Simulation summary

According to DFT (r2SCAN), 2H-silicon carbide (space group P63mc, #186) has a bulk modulus K of 228 GPa. As measured, SiC (phase not stated) has a bulk modulus of 220 GPa (approximate).

At the PET-OMAD-S (machine-learned potential) level, zirconium molybdenum nitride (ZrMoN2) (space group P-6m2, #187) shows a bulk modulus K of 282 GPa.

According to MACE-MPA-0 (machine-learned potential), B3Ga2N2P3 (space group Cm, #8) has a bulk modulus K of 73 GPa.

According to DFT (LDA), Pb2SSe2Sn2Te (space group Pmmm, #47) has a bulk modulus K of 58 GPa.

According to DFT-PBE, barium niobium ruthenium oxide (Ba2NbRuO6) (space group Fm-3m, #225) has a bulk modulus K of 165 GPa.

According to MACE-MPA-0 (machine-learned potential), Co6GeNi2Si3 (space group Pm, #6) has a bulk modulus K of 216 GPa.

According to MACE-MPA-0 (machine-learned potential), indium gallium oxide (InGaO3) (space group R3c, #161) has a bulk modulus K of 162 GPa.

At the MACE-MPA-0 (machine-learned potential) level, gallium aluminum arsenide (Ga4AlAs5) (space group Imm2, #44) shows a bulk modulus K of 68 GPa.

At the PET-OMat-S (machine-learned potential) level, Ti3MoN2 (space group Imm2) shows a bulk modulus K of 180 GPa.

According to DFT (r2SCAN), yttrium scandium nitride (YSc2N3) (space group I4/mmm, #139) has a bulk modulus K of 190 GPa.

According to DFT-PBEsol, tungsten molybdenum boride (WMoB2) (space group I-4m2, #119) has a bulk modulus K of 344 GPa.

At the DFT-PBE level, Na3LiBr3Cl (space group R3m) shows a bulk modulus K of 16 GPa.

According to DFT (LDA), indium gallium selenide (InGaSe2) (space group R3m, #160) has a bulk modulus K of 34 GPa.

According to DFT-PBEsol, Ti3Fe5 intermetallic (space group Im-3m, #229) has a bulk modulus K of 210 GPa.

According to MACE-MPA-0+D3(BJ) (machine-learned potential), yttrium orthoaluminate (space group R32, #155) has a bulk modulus K of 181 GPa. Experimentally, YAlO3 (Pnma) has a bulk modulus of 200.4 GPa.

According to CHGNet 0.3.0 (machine-learned potential), aluminum indium phosphide (Al3InP4) (space group P-43m, #215) has a bulk modulus K of 68 GPa.

At the EAM (force field) level, Al12Ag3Au intermetallic (space group Im-3m, #229) shows a bulk modulus K of 94 GPa.

At the AM05 level, zinc cadmium tin oxide (ZnCdSn2O6) (space group R3, #146) shows a bulk modulus K of 139 GPa.

At the DFT-PBEsol level, GeN8Si3SnZr (space group R3m, #160) shows a bulk modulus K of 221 GPa.

According to EAM (force field), MgAg intermetallic (space group R-3m, #166) (remark: doubtful: it relaxed to a cell whose proportions differ from the given one's by over 8%) has a bulk modulus K of 64 GPa. When MgAg (beta', Pm-3m) is measured, the bulk modulus is 66.2 GPa (single crystal, 250 K, from single-crystal elastic constants).

According to rigid-ion Morse (force field), Ge2SnSiO8 (space group Immm) has a bulk modulus K of 259 GPa.

At the DFT-PBE level, Ge2MgO6Zn (space group R3, #146) shows a bulk modulus K of 162 GPa.

According to r²SCAN+rVV10, spinel CdAl2S4 (space group Fd-3m) has a bulk modulus K of 91 GPa. In the lab, CdAl2S4 (defect chalcopyrite, I-4) shows a bulk modulus of 44.6 GPa (second-order Birch-Murnaghan fit, high-pressure X-ray diffraction).

According to PET-OMAD-S (machine-learned potential), Ge4HfSi4Ti2Zr (space group C222, #21) has a bulk modulus K of 123 GPa.